First-principles data

HSE06 on r²SCAN geometries gives a Zn atom (neighbours O at 1.89 and 1.90 Å; nearest metal Zn at 2.63 Å; 1.75 Å from the defect) with the most spin in its sphere at an O vacancy with one H 4.0 Å away (charge 0; as H on metal; the missing O was bonded to 1 Ga and 3 Zn; the metals nearest to the vacant site are Zn at 1.6 Å, Zn at 1.7 Å, Zn at 1.8 Å, Zn at 3.5 Å and Zn at 3.5 Å) in amorphous In-Ga-Zn oxide (In:Ga:Zn = 1:3:6) (remark: not checked against measurements; a learned potential made the glass; the isotropic part lacks core polarization; this form is never the stable one in HSE06) a zinc-67 isotropic hyperfine constant of 474 MHz, a smallest-magnitude principal component of the zinc-67 hyperfine interaction of 461 MHz, a zinc-67 principal hyperfine parameter A of intermediate magnitude of 465 MHz and a ⁶⁷Zn hyperfine tensor eigenvalue of greatest magnitude of 496 MHz.